Crystal	Symmetry	System	Method	Remark	Result
tetragonal TaW2Mo5	I4/mmm	vanadium on the W site, 1 out of 8	MACE-MPA-0 (machine-learned potential)	-	substitution energy -0.22 eV
In5Ga3As8	Pm	neutral Ga vacancy (site 1 of 3), 32-atom cell, from the pure elements	PET-OMat-S (machine-learned potential)	-	formation energy 2.89 eV
(001)-oriented orthorhombic ZrAg4 surface	Immm	21.8 Å slab	r2SCAN	-	mean distance to the nearest neighbour 2.874 Å; distance between the film's outermost nuclei 20.48 Å; shortest distance between two atoms 2.848 Å
(100)-oriented monoclinic RbCuO2 surface	C2/c	9.6 Å slab	PBEsol	-	ionization energy 4.92 eV
trigonal LiSrCrF6	P312	neutral Cr_i defect, 27-atom cell, μi = μi(pure element)	HSE06	doubtful: it includes the strain energy of another functional's geometry	formation energy 1.88 eV
monoclinic Ca2Cr2O5	Cm	Co_Cr defect (4-fold site), 1 out of 8	PBEsol	not the ground state; doubtful: it relaxed to a cell whose proportions differ from the given one's by over 8%	density of states within about 0.4 eV of the Fermi level 0.386 states/eV per atom; spin polarisation near the Fermi level 62.33 %; net spin moment of the cell 22.99 μB; largest spin moment on one atom 2.343 μB
MgZn5S5Se	R3m	Cl substituting for S (site 4 of 5), 1 in 20	HSE06	-	calculated widest gap near the Fermi level 2.457 eV; calculated gap between filled and empty levels 0.000 eV
tetragonal MoPd6Al	P4/mmm	Pb_Al defect, 1 out of 4	PBEsol	-	lattice constant a 3.875 Å; lattice constant c 7.833 Å; mean distance from the doped site to its 12 nearest neighbours 2.831 Å; change in volume per atom 1.965 %
(10-10)-oriented trigonal Ta2C surface	P-31m	10.9 Å slab	PET-MAD-S 1.6 (machine-learned potential)	-	surface energy 3.72 J/m2
(11-20)-oriented hexagonal LiAgC2 surface	P-6m2	7.5 Å slab	HISS	-	calculated smallest direct gap 2.614 eV
monoclinic CuCo2Ge2	P2/c	In_Ge defect (9-fold site), 1 out of 12	MACE-MPA-0 (machine-learned potential)	-	substitution energy 0.65 eV
monoclinic Co2AuAgSn4	C2/m	-	MACE-MPA-0 (machine-learned potential)	-	volume 19.9 Å³/atom
AgBiSTe	P4/nmm	(100) surface, 11.7 Å film	r2SCAN+SOC	-	work function 4.99 eV
trigonal La2H2Cl3I	P3m1	S_Cl defect (site 2 of 3), 1 out of 12	rVV10	-	net spin moment of the cell 0.913 μB; largest spin moment on one atom 0.562 μB
tetragonal MgAu5Al	P4/mmm	Ag_Au defect (12-fold site), 1 out of 20	r2SCAN+SOC	-	substitution energy 0.21 eV
La2InGaO6	P21/c	-	r2SCAN	-	energy of mixing from LaInO3 and LaGaO3 in the Pnma structure 16.30 meV/atom
tetragonal TaCu2Al	P4mm	-	SevenNet-l3i5 (machine-learned potential)	-	elastic constant C44 77.93 GPa; Poisson's ratio (Hill average) 0.385; longitudinal speed of sound in a polycrystal 4.529 km/s; transverse speed of sound in a polycrystal 1.958 km/s; elastic Debye temperature 270.2 K
Hf2Ta3VC6	C2/m	(100) surface, 4.7 Å film	r2SCAN+SOC	-	density of states within about 0.2 eV of the Fermi level 0.568 states/eV per atom
tetragonal Zr3Zn4Se	I4/mcm	S_Se defect, 1 out of 4	HISS	-	density of states within about 0.4 eV of the Fermi level 0.389 states/eV per atom
(11-20)-oriented trigonal CaMg2S3 surface	P-3m1	9.4 Å slab	r2SCAN	-	surface energy 0.98 J/m2
(101)-oriented tetragonal Ca2Rh surface	I4/mcm	11.5 Å slab	SOGGA	-	work function 2.92 eV
(001)-oriented orthorhombic Hf2CrN3 surface	Immm	9.2 Å slab	HSE06	doubtful: it includes the strain energy of another functional's geometry	surface energy 2.86 J/m2
LiCrSe2	R-3m	(11-20) surface, 3.7 Å film	HISS	doubtful: it includes the strain energy of another functional's geometry	surface energy 0.72 J/m2
Ru4Ni3	-	(100) film, about 8 Å thick ({221} on the underlying cubic axes)	TM	-	work function 4.67 eV
tetragonal YZrAs	P4/nmm	P_As defect, 1 out of 8	PBEsol	-	density of states within about 0.4 eV of the Fermi level 0.803 states/eV per atom
trigonal CdZn2STe2	P3m1	neutral V_Zn defect (next to 4 Te), 24-atom cell, μi = μi(pure element)	PET-OMat-S (machine-learned potential)	-	formation energy 2.22 eV
tetragonal Ba4SnF10	I4/m	-	SevenNet-l3i5 (machine-learned potential)	-	shear modulus (Hill average) 21.78 GPa; Young's modulus (Hill average) 58.19 GPa; elastic constant C11 89.87 GPa; elastic constant C12 43.84 GPa; elastic constant C13 43.10 GPa; elastic constant C33 91.29 GPa
(100)-oriented orthorhombic IrPdGe2 surface	Pmn21	5.4 Å slab	LDA	doubtful: it includes the strain energy of another functional's geometry	surface energy 1.75 J/m2
TiV2MoSi2	Pm	-	PBEsol	-	bulk modulus 188 GPa
(110)-oriented tetragonal RuPtNiAl3 surface	P4mm	4.3 Å slab	r2SCAN	-	mean distance to the nearest neighbour 2.487 Å; distance between the film's outermost nuclei 2.154 Å; shortest distance between two atoms 2.433 Å
CoPt5	P-62m	-	r2SCAN	-	lattice constant a 4.760 Å; lattice constant c 4.545 Å
Ta2AlC MAX phase	-	Hg_Al defect, 1 out of 8	HSE06	-	substitution energy 1.10 eV